{"compound": "SnHfO4", "space_group": "P-42_1m, #113", "system": "neutral H_i center, 24 atoms per supercell, pure elements as reference", "method": "DFT-HSE06", "remark": "doubtful: it includes the strain energy of another functional's geometry", "E_f [eV]": 2.0}
{"compound": "MgIn2O4", "space_group": "Imma", "system": "Cd substituting for In (6-fold site), 1 in 8", "method": "DFT-r2SCAN", "substitution energy [eV]": 3.3}
{"compound": "Sn6GeSi9", "space_group": "Cm, #8", "system": "neutral V_Sn center (site 1 of 6), 48 atoms per supercell, pure elements as reference", "method": "optPBE-vdW", "remark": "doubtful: it includes the strain energy of another functional's geometry", "E_f [eV]": 1.3}
{"compound": "AuIrTi", "space_group": "C2/m, #12", "method": "DFT-HSE06", "N(E) within ~0.2 eV of E_F [states/eV per atom]": 0.397}
{"compound": "LuCaNaH6", "space_group": "P-6, #174", "system": "neutral Na_Lu center, 54 atoms per supercell, pure elements as reference", "method": "MACE-MPA-0 (machine-learned potential)", "E_f [eV]": 3.3}
{"compound": "GaFrP", "space_group": "Immm, #71", "system": "Si_P center, dopant: Si, 16.7%", "method": "HSE12", "N(E) within ~0.4 eV of E_F [states/eV per atom]": 0.163}
{"compound": "PdLaGeP", "space_group": "P4/nmm, #129", "system": "(100) facet, t_film = 6.2 Å", "method": "HSE12s", "calculated E_g [eV]": 0.0}
{"compound": "PbClI", "space_group": "P4/nmm, #129", "system": "(100) facet, t_film = 11.8 Å", "method": "HISS+SOC", "ionization energy [eV]": 7.2}